{"compound": "Mg2Y2Rh4SnSi3", "space_group": "Cm", "method": "BEEF-vdW", "remark": "doubtful: it includes the strain energy of another functional's geometry", "energy of mixing from MgYRh2Sn2 and MgYRh2Si2 in the P-3m1 structure [meV/atom]": 5.871}